First-principles data

transition-state theory with Eckart tunneling on ωB97M-V//ωB97X-D3(BJ) gives the gas-phase reaction CrO2Cl2 + HN(CH3)2 → CrO2(N(CH3)2)Cl + HCl (remark: this method missed its lab check on rates) a log10 k_HPL at 100 °C (k in cm³/molecule/s) of -19.1, a log10 k_HPL at 200 °C (k in cm³/molecule/s) of -18.1, a log10 k_HPL at 300 °C (k in cm³/molecule/s) of -17.5 and a log10 k_HPL at 400 °C (k in cm³/molecule/s) of -17.0.
transition-state theory with Eckart tunneling on PBE0-D3(BJ)//ωB97X-D3(BJ) predicts that W(CH3)4(OH)2 + H2O → W(CH3)3(OH)3 + CH4 (gas-phase protonolysis) (remark: the same calculation in ωB97M-V missed its lab check on rates) has a log10 k_HPL at 100 °C (k in cm³/molecule/s) of -22.1, a log10 k_HPL at 200 °C (k in cm³/molecule/s) of -20.5, a log10 k_HPL at 300 °C (k in cm³/molecule/s) of -19.4 and a log10 k_HPL at 400 °C (k in cm³/molecule/s) of -18.5.
transition-state theory with Eckart tunneling on ωB97M-V//ωB97X-D3(BJ) gives the gas-phase protolysis SnHCl + H2 → SnH2 + HCl (remark: this method missed its lab check on rates) a log10 k_HPL at 100 °C (k in cm³/molecule/s) of -27.5, a log10 k_HPL at 200 °C (k in cm³/molecule/s) of -24.1, a log10 k_HPL at 300 °C (k in cm³/molecule/s) of -21.9 and a log10 k_HPL at 400 °C (k in cm³/molecule/s) of -20.4.
transition-state theory with Eckart tunneling on CCSD(T)//ωB97X-D3(BJ) gives the insertion CoCl2(g) + SiF2(g) → Co(SiClF2)Cl(g) (remark: the same calculation in ωB97M-V missed its lab check on rates; in ωB97M-V at 300 °C it's limited by collisions, so only an upper bound; overstated, as the saddle lies below the reactants; may be far slower at low pressure; its basis overbinds saddles with such heavy atoms, so the barrier is probably too low) a log10 k_HPL at 100 °C (k in cm³/molecule/s) of -9.5, a log10 k_HPL at 200 °C (k in cm³/molecule/s) of -9.4, a log10 k_HPL at 300 °C (k in cm³/molecule/s) of -9.4 and a log10 k_HPL at 400 °C (k in cm³/molecule/s) of -9.4.
transition-state theory with Eckart tunneling on PW6B95-D3(BJ)//ωB97X-D3(BJ) gives MoOCl3(g) + (CH3)3CNH2(g) → MoO((CH3)3CNH)Cl2(g) + HCl(g) (remark: the same calculation in ωB97M-V missed its lab check on rates; the pair may be trapped as a complex) a log10 k_HPL at 100 °C (k in cm³/molecule/s) of -19.2, a log10 k_HPL at 200 °C (k in cm³/molecule/s) of -18.5, a log10 k_HPL at 300 °C (k in cm³/molecule/s) of -18.0 and a log10 k_HPL at 400 °C (k in cm³/molecule/s) of -17.6.
transition-state theory with Eckart tunneling on PBE0-D3(BJ)//ωB97X-D3(BJ) predicts that the gas-phase reaction Hf(CH3O)3Cp + SiH(OSiH3)3 → HfH(CH3O)3 + Si(OSiH3)3(cyclo[CHCHCHCHCH]) (second reactant: a molecular model of a hydride; surface modeled: silica) (remark: not checked against measurements; another of the model's groups binds in the highest saddle, which may lie too low) has a log10 k_HPL at 100 °C (k in cm³/molecule/s) of -31.1, a log10 k_HPL at 200 °C (k in cm³/molecule/s) of -28.2, a log10 k_HPL at 300 °C (k in cm³/molecule/s) of -26.2 and a log10 k_HPL at 400 °C (k in cm³/molecule/s) of -24.8.
transition-state theory with Eckart tunneling on PW6B95-D3(BJ)//ωB97X-D3(BJ) predicts that the gas-phase abstraction Al(CH3CH(CH3)O)(CH3)2 + CF3 -> Al(CH3C(CH3)O)(CH3)2 + CHF3 has a log10 k_HPL at 100 °C (k in cm³/molecule/s) of -15.6, a log10 k_HPL at 200 °C (k in cm³/molecule/s) of -15.5, a log10 k_HPL at 300 °C (k in cm³/molecule/s) of -15.4 and a log10 k_HPL at 400 °C (k in cm³/molecule/s) of -15.3.
transition-state theory with Eckart tunneling on PBE0-D3(BJ)//ωB97X-D3(BJ) predicts that the gas-phase abstraction IrH(CO)4 + NH2 → Ir(CO)4 + NH3 (remark: not checked against measurements; overstated, as the saddle lies below the reactants; strong spin-orbit coupling is left out) has a log10 k_HPL at 100 °C (k in cm³/molecule/s) of -12.0, a log10 k_HPL at 200 °C (k in cm³/molecule/s) of -12.1, a log10 k_HPL at 300 °C (k in cm³/molecule/s) of -12.2 and a log10 k_HPL at 400 °C (k in cm³/molecule/s) of -12.2.
transition-state theory with Eckart tunneling on r²SCAN-D4//ωB97X-D3(BJ) predicts that the gas-phase ligand exchange SiHF3 + AlH3 → SiH2F2 + AlH2F (remark: not checked against measurements; overstated, as the saddle lies below the reactants) has a log10 k_HPL at 100 °C (k in cm³/molecule/s) of -12.3, a log10 k_HPL at 200 °C (k in cm³/molecule/s) of -12.5, a log10 k_HPL at 300 °C (k in cm³/molecule/s) of -12.6 and a log10 k_HPL at 400 °C (k in cm³/molecule/s) of -12.6.
transition-state theory with Eckart tunneling on PBE0-D3(BJ)//ωB97X-D3(BJ) predicts that the gas-phase abstraction Cu(P(CH3)3)Cp + NH2 → Cu(P(CH2)(CH3)2)Cp + NH3 (remark: not checked against measurements; overstated, as the saddle lies below the reactants) has a log10 k_HPL at 100 °C (k in cm³/molecule/s) of -10.5, a log10 k_HPL at 200 °C (k in cm³/molecule/s) of -11.2, a log10 k_HPL at 300 °C (k in cm³/molecule/s) of -11.6 and a log10 k_HPL at 400 °C (k in cm³/molecule/s) of -11.9.
transition-state theory with Eckart tunneling on CCSD(T)//ωB97X-D3(BJ) predicts that Mo(OH)2F4 + H2O → Mo(OH)3F3 + HF (gas-phase protonolysis) (remark: the same calculation in ωB97M-V missed its lab check on rates; its basis overbinds saddles with such heavy atoms, so the barrier is probably too low) has a log10 k_HPL at 100 °C (k in cm³/molecule/s) of -20.3, a log10 k_HPL at 200 °C (k in cm³/molecule/s) of -19.0, a log10 k_HPL at 300 °C (k in cm³/molecule/s) of -18.2 and a log10 k_HPL at 400 °C (k in cm³/molecule/s) of -17.6.
transition-state theory with Eckart tunneling on ωB97M-V//ωB97X-D3(BJ) predicts that the gas-phase abstraction reaction of SiH(CH3)3 with CH3 to give Si(CH3)3 and CH4 has a log10 k_HPL at 100 °C (k in cm³/molecule/s) of -17.6, a log10 k_HPL at 200 °C (k in cm³/molecule/s) of -16.6, a log10 k_HPL at 300 °C (k in cm³/molecule/s) of -15.9 and a log10 k_HPL at 400 °C (k in cm³/molecule/s) of -15.3.
transition-state theory with Eckart tunneling on PBE0-D3(BJ)//ωB97X-D3(BJ) gives the gas-phase oxidative addition IrH(PF3)3 + SiH2Cl2 → IrH(SiH2Cl)Cl(PF3)3 (remark: the same calculation in ωB97M-V missed its lab check on rates; may be far slower at low pressure) a log10 k_HPL at 100 °C (k in cm³/molecule/s) of -17.8, a log10 k_HPL at 200 °C (k in cm³/molecule/s) of -17.5, a log10 k_HPL at 300 °C (k in cm³/molecule/s) of -17.3 and a log10 k_HPL at 400 °C (k in cm³/molecule/s) of -17.2.
transition-state theory with Eckart tunneling on CCSD(T)//ωB97X-D3(BJ) gives the gas-phase oxidative addition IrCp + CH3OH → IrH(CH3O)Cp (remark: the same calculation in ωB97M-V missed its lab check on rates; needs a change of spin, so may be far slower; another path, which needs no crossing of spins, may set the rate; overstated, as the saddle lies below the reactants; may be far slower at low pressure; strong spin-orbit coupling is left out; its basis overbinds saddles with such heavy atoms, so the barrier is probably too low) a log₁₀ k∞ at 100 °C (singlet PES, k∞ in cm³ molec⁻¹ s⁻¹) of -9.4, a log₁₀ k∞ at 200 °C (singlet PES, k∞ in cm³ molec⁻¹ s⁻¹) of -9.3, a log₁₀ k∞ at 300 °C (singlet PES, k∞ in cm³ molec⁻¹ s⁻¹) of -9.3 and a log₁₀ k∞ at 400 °C (singlet PES, k∞ in cm³ molec⁻¹ s⁻¹) of -9.3.
transition-state theory with Eckart tunneling on PBE0-D3(BJ)//ωB97X-D3(BJ) gives Ti(OH)Cl3 + H2O → Ti(OH)2Cl2 + HCl (gas-phase protonolysis) (remark: the same calculation in ωB97M-V missed its lab check on rates) a log10 k_HPL at 100 °C (k in cm³/molecule/s) of -18.7, a log10 k_HPL at 200 °C (k in cm³/molecule/s) of -17.7, a log10 k_HPL at 300 °C (k in cm³/molecule/s) of -17.0 and a log10 k_HPL at 400 °C (k in cm³/molecule/s) of -16.5.
transition-state theory with Eckart tunneling on PBE0-D3(BJ)//ωB97X-D3(BJ) (ωB97X-V for some structures) gives the gas-phase formation of WH2Br3 and SiH3Br from WHBr4 and SiH4 via ligand exchange (remark: not checked against measurements; strong spin-orbit coupling is left out) a log10 k_HPL at 100 °C (k in cm³/molecule/s) of -19.5, a log10 k_HPL at 200 °C (k in cm³/molecule/s) of -18.2, a log10 k_HPL at 300 °C (k in cm³/molecule/s) of -17.3 and a log10 k_HPL at 400 °C (k in cm³/molecule/s) of -16.7.